Calculated properties

Crystal, Symmetry, Case, Method, Remark, Result
3C-aluminum nitride, -, "(110) facet, 4.6 Å film", PBEsol, -, γ_surf 2.5 J/m²
ordered Ga₀.₂₅Al₀.₇₅Sb, P1, "neutral antimony vacancy defect (VSb) (site 3 of 4), 32-atom cell", PBE, -, mean radial displacement of the defect's first coordination shell (positive outward) -0.306 angstrom; displacement d_max of the most displaced host atom 0.794 angstrom
m-zirconia, -, "(010) facet, 5.2 Å film", LDA, -, valence band maximum below the vacuum level 4.0 eV
lead selenide, -, "thin film exposing the (110) face, about 13 Å thick, with Sn for the outermost Pb", rev-vdW-DF2, -, conduction band minimum below the vacuum level 4.4 eV
Bi3Sb3Se3Te5S, -, sheet, HSE06, doubtful: it includes the strain energy of another functional's geometry, E_mix (reference: BiSbSeTe₂ and BiSbSeS₂ sheets of the same type) -3.409 meV atom⁻¹
NaBi, -, "thin film exposing the (110) face, about 7 Å thick ({100} on the underlying cubic axes), with Rb for the outermost Na", WC, doubtful, DOS within ~0.2 eV of EF 1.073 states/eV per atom
YScAlInN₄, Pmm2, -, PBE, -, cell volume per atom 12 Å³/atom
Hf₄Co₇Ge₆, Im3̄m, "substitutional titanium on the hafnium site (TiHf), 12.5% Ti", PBEsol, -, length of lattice vector a 7.737 angstrom; avg. dopant–NN distance (12 neighbors) 2.725 angstrom; ΔV_atom/V_atom -0.856 %
TiTaAl₆, C2/m, "(010) facet, 7.6 Å film", PBE, -, work function 4.1 eV
hafnium oxide, -, "thin film exposing the (100) face, about 7 Å thick, with Se for the outermost O", PBEsol, doubtful, work function 3.9 eV
ordered Ga₀.₅Al₀.₅N, Cm, "neutral gallium-on-aluminum antisite (GaAl) (site 3 of 3), 48-atom cell, from the pure elements", r2SCAN+D3(BJ)-ATM, -, formation enthalpy 2.0 eV
ZrSnHf₂Si₄O₁₆, Immm, -, SevenNet-l3i5 (machine-learned potential), -, cell volume per atom 10 Å³/atom
CuPt-ordered Ga₀.₅Al₀.₅As, -, "substitutional antimony on the arsenic site (SbAs) (next to 1 Al and 3 Ga), 1 in 14", PBEsol, -, ΔE_sub 0.6 eV
H₁₂CrN₄Cl₂I, C2/m, "neutral iodine-on-chlorine antisite (ICl), 40-atom cell", LDA, -, total spin magnetic moment of the cell 6 Bohr magnetons; maximum atom-resolved spin moment 3.144 Bohr magnetons
Pb2SnSiO6, R-3, -, MS2, doubtful: it includes the strain energy of another functional's geometry, PbSnO₃–PbSiO₃ mixing energy (R3c endmembers as reference) -20.06 meV atom⁻¹
CsCl-type RuSi, Pm-3m, "(110) surface, 12.4 Å film", PBEsol, -, mean nearest-neighbour distance 2.474 angstrom; separation of the film's two opposite outermost atomic planes 10.39 angstrom; shortest interatomic distance 2.420 angstrom
ordered Cd₀.₄Zn₀.₆S₀.₆Se₀.₄, R3m, "(112̄0) facet, 6.0 Å film", PBEsol, -, conduction band minimum below the vacuum level 3.9 eV
Ni₃TeP₃Cl₃, R3, "two-dimensional (2D) nanosheet, 1 layer", PBE+D3(BJ), -, DOS within ~0.2 eV of EF 0.565 states/eV per atom
CePd₂Si₂, I4/mmm, "substitutional aluminum on the silicon site (AlSi), under -1.6% of biaxial strain in the (001) plane, 1 in 10", PBEsol, -, ΔE_sub 0.7 eV
ordered GaSb₀.₂₅P₀.₇₅, P4̄3m, -, PBE, -, cell volume per atom 23 Å³/atom
CoNi3Si8, C2/m, "neutral Si vacancy (site 1 of 4), 36-atom cell, from the pure elements", PET-OMat-S (machine-learned potential), -, formation enthalpy 1.2 eV
ordered In₀.₇₅Ga₀.₂₅Se, Pm, "two-dimensional (2D) nanosheet, 1 layer", PET-OMat-S+D3(BJ) (machine-learned potential), -, cleavage energy 0.3 J/m²
ordered Sc₀.₅In₀.₅N, R3̄m, "(101̄0) facet, 3.8 Å film", PBEsol, -, γ_surf 1.8 J/m²
NaSnN, P6₃mc, "(112̄0) facet, 8.3 Å film", LDA, -, conduction band minimum below the vacuum level 3.0 eV